Simulation summary

According to r²SCAN, Li2CN2 (I4/mmm) has a m*_DOS (electrons) of 0.91 m_e, a 300 K effective density of conduction-band states NC of 2.2e+19 per cm³, an energy separation between the two lowest conduction bands of 1.72 eV, a hole effective mass mh* of 1.3 m_e, a mdh* of 2.8 m_e and an effective density of states in the valence band at 300 K of 1.2e+20 per cm³. According to r2SCAN+rVV10, C15H11ClN2O3 (P-1) has a m*_DOS (electrons) of 7.6 m_e, a 300 K effective density of conduction-band states NC of 5.2e+20 per cm³, an energy separation between the two lowest conduction bands of 0.00 eV, a mdh* of 16 m_e, an effective density of states in the valence band at 300 K of 1.6e+21 per cm³ and an energy spacing of the two uppermost valence bands of 0.11 eV. According to r²SCAN, K5GaSn2 (P21/m) has a m*_DOS (electrons) of 0.26 m_e, a 300 K effective density of conduction-band states NC of 3.3e+18 per cm³, an energy separation between the two lowest conduction bands of 0.28 eV, a hole effective mass mh* of 2.1 m_e, a mdh* of 3.6 m_e and an effective density of states in the valence band at 300 K of 1.7e+20 per cm³. According to r²SCAN, AcBi2O4Br (No. 123) has a m*_DOS (electrons) of 0.32 m_e, a 300 K effective density of conduction-band states NC of 4.6e+18 per cm³, an energy separation between the two lowest conduction bands of 1.90 eV, a hole effective mass mh* of 1.2 m_e, a mdh* of 2.1 m_e and an effective density of states in the valence band at 300 K of 7.5e+19 per cm³. At the r²SCAN level, BaGaAsO (No. 186) shows a m*_DOS (electrons) of 0.32 m_e, a 300 K effective density of conduction-band states NC of 4.6e+18 per cm³, an energy separation between the two lowest conduction bands of 0.00 eV, a hole effective mass mh* of 0.60 m_e, a mdh* of 1.3 m_e and an effective density of states in the valence band at 300 K of 3.7e+19 per cm³. According to r²SCAN, RuAs4 (No. 2) has a m*_DOS (electrons) of 0.76 m_e, a 300 K effective density of conduction-band states NC of 1.7e+19 per cm³, an energy separation between the two lowest conduction bands of 0.54 eV, a hole effective mass mh* of 0.66 m_e, a mdh* of 1.8 m_e and an effective density of states in the valence band at 300 K of 6e+19 per cm³. At the r2SCAN+U+rVV10 level, RbTlNiBr6 (No. 149) shows a m*_DOS (electrons) of 0.60 m_e, a 300 K effective density of conduction-band states NC of 1.2e+19 per cm³, an energy offset of the next same-spin conduction band of 0.94 eV, an E_CBM(opposite spin) − E_CBM of 0.04 eV, a hole effective mass mh* of 4.0 m_e and a mdh* of 7.6 m_e. According to r²SCAN, Na2TbScSe4 (No. 10) has a m*_DOS (electrons) of 1.3 m_e, a 300 K effective density of conduction-band states NC of 3.5e+19 per cm³, an energy separation between the two lowest conduction bands of 0.05 eV, a hole effective mass mh* of 0.68 m_e, a mdh* of 1.2 m_e and an effective density of states in the valence band at 300 K of 3.5e+19 per cm³.